Calculated properties

Formula; Space group; Method; Remark; Formation energy from the elements [eV atom⁻¹]
WSSe; P3̄m1, No. 164; optB88-vdW; -; -0.74
β-LiAsSe₂; -; PET-MAD-S 1.6 (machine-learned potential); -; -0.64
Al₂GaSrSi; P3̄m1, No. 164; r2SCAN meta-GGA; -; -0.29
GaRuLa₂O₆; I4/m, No. 87; DFT (PBE); doubtful: it includes the strain energy of another functional's geometry; -2.27